- SrPtIn (#62), Cu as a dilute alloying solute: r2SCAN meta-GGA (remark: it replaces Pt) solution energy referenced to the solute chemical potential at saturation 0.26 eV, volume change ΔV 0.2 Å³ per solute atom